amorphous Al2O3 with 7.2 F per nm², reaction Al(PMe3)2* + 3 F* → Al vacancy + AlF3(PMe3)2(g) at a top Al atom (originally bonded to 2 O and 2 F), 1.11 nm² cell
functional: HSE06-D3(BJ)//r²SCAN+rVV10
remark: not checked against measurements; a state may be metastable; crowded by its periodic images; one patch of a glass that a learned potential made; the surface is metastable, as it has a lower form
desorption energy of the etch product: 2.95 eV